Calculated properties

trigonal Ta2NbN3 [P-3m1]
functional: PBE
remark: doubtful: it includes the strain energy of another functional's geometry
total energy with respect to the P63/mmc-ordered phase: 0.045 meV atom⁻¹